First-principles data

[sX-LDA] LiTlSe2 (space group I-42d), (110) surface, 8.4 Å film: theoretical VBM–CBM gap = 1.79 eV
[r2SCAN] hafnium titanium niobium germanide HfTiNb2Ge2 (space group I4mm), (100) surface, 7.6 Å thick: theoretical VBM–CBM gap = 0.00 eV